Computed values

At the G0W0@ωB97X-D3(BJ)//ωB97X-D3(BJ) level, gaseous Hf(OMe)4(py) (name: tetramethoxo(pyridine)hafnium) (remark: not checked against measurements) shows an electron binding energy of occupied level 25, numbered downward from the highest with degenerate levels taken together of 29.6 eV.
According to G0W0@ωB97X-D3(BJ)//ωB97X-D3(BJ), gaseous SiCl2(NiPr2) (name: dichloro(diisopropylamido)silicon) (remark: not checked against measurements) has an electron binding energy of occupied level 25, numbered downward from the highest with degenerate levels taken together of 23.7 eV, an electron binding energy of occupied level 26, numbered downward from the highest with degenerate levels taken together of 24.9 eV, an electron binding energy of occupied level 27, numbered downward from the highest with degenerate levels taken together of 25.1 eV, an electron binding energy of occupied level 28, numbered downward from the highest with degenerate levels taken together of 25.4 eV and an electron binding energy of occupied level 29, numbered downward from the highest with degenerate levels taken together of 28.2 eV.
According to G0W0@ωB97X-D3(BJ)//ωB97X-D3(BJ), gaseous Co(NH2)(iPr-amd) (name: amido(N,N'-diisopropylacetamidinato)cobalt) (remark: not checked against measurements) has an electron binding energy of occupied level 25, numbered downward from the highest with degenerate levels taken together of 13.4 eV, an electron binding energy of occupied level 26, numbered downward from the highest with degenerate levels taken together of 13.5 eV, an electron binding energy of occupied level 27, numbered downward from the highest with degenerate levels taken together of 13.5 eV, an electron binding energy of occupied level 28, numbered downward from the highest with degenerate levels taken together of 13.6 eV, an electron binding energy of occupied level 29, numbered downward from the highest with degenerate levels taken together of 13.8 eV and an electron binding energy of occupied level 30, numbered downward from the highest with degenerate levels taken together of 14.0 eV.
At the G0W0@ωB97X-D3(BJ)//ωB97X-D3(BJ) level, gaseous Co(MeCp)H (name: hydrido(methylcyclopentadienyl)cobalt) (remark: not checked against measurements) shows an electron binding energy of occupied level 25, numbered downward from the highest with degenerate levels taken together of 17.0 eV, an electron binding energy of occupied level 26, numbered downward from the highest with degenerate levels taken together of 17.9 eV, an electron binding energy of occupied level 27, numbered downward from the highest with degenerate levels taken together of 18.3 eV, an electron binding energy of occupied level 28, numbered downward from the highest with degenerate levels taken together of 21.6 eV, an electron binding energy of occupied level 29, numbered downward from the highest with degenerate levels taken together of 22.7 eV and an electron binding energy of occupied level 30, numbered downward from the highest with degenerate levels taken together of 24.0 eV.
At the G0W0@ωB97X-D3(BJ)//ωB97X-D3(BJ) level, gaseous Cu(acac)(C2Me2) (name: (acetylacetonato)(2-butyne)copper) (remark: not checked against measurements) shows an electron binding energy of occupied level 25, numbered downward from the highest with degenerate levels taken together of 22.2 eV, an electron binding energy of occupied level 26, numbered downward from the highest with degenerate levels taken together of 23.5 eV, an electron binding energy of occupied level 27, numbered downward from the highest with degenerate levels taken together of 24.0 eV, an electron binding energy of occupied level 28, numbered downward from the highest with degenerate levels taken together of 24.1 eV, an electron binding energy of occupied level 29, numbered downward from the highest with degenerate levels taken together of 25.3 eV and an electron binding energy of occupied level 30, numbered downward from the highest with degenerate levels taken together of 30.8 eV.